Computed values

* non-crystalline In-Ga oxide of metal composition In:Ga = 1:2, Ga atom (bonded to 5 O; 3.71 Å from the defect) at an O vacancy holding one H (charge +1; as H on metal; the missing O was bonded to 1 In and 2 Ga; nearest metals Ga at 1.7 Å, In at 2.0 Å, Ga at 2.6 Å, Ga at 3.3 Å and In at 3.4 Å): LAK on r2SCAN geometries (remark: such values missed their lab check; a learned potential made the glass) ⁷¹Ga quadrupolar coupling constant C_Q 12.0 MHz